pristine W(110), surface W atom (bonded to 10 W, and to O and C of the adsorbate; 0.2 Å above the adsorbate-free surface's top heavy atom) beside intact adsorbed CO2, surface concentration Γ = 0.88 nm⁻² / r2SCAN ΔSCF on r2SCAN+rVV10 geometries (remark: its lab check passed, but had no case like this; at best metastable, as a reacted form is lower) / W 4f7/2 binding energy (referenced to the Fermi level, calibrated to one measured line) 31.59 eV / W 4f7/2 binding energy shift relative to the substrate peak 0.20 eV / W 4f7/2 initial-state shift vs. the substrate line 0.37 eV / final-state term of ΔEB(W 4f7/2) relative to the substrate peak -0.17 eV